Calculated properties

Pd2Pt3Sb2 (C2/m); r²SCAN; palladium 4d occupation number per atom: 9.4; DOS-weighted average of E − EF over occupied Pd 4d states: -2.89 eV; platinum 5d occupation number per atom: 9.1; DOS-weighted average of E − EF over occupied Pt 5d states: -3.35 eV; antimony 5s occupation number per atom: 1.6; DOS-weighted average of E − EF over occupied Sb 5s states: -10.27 eV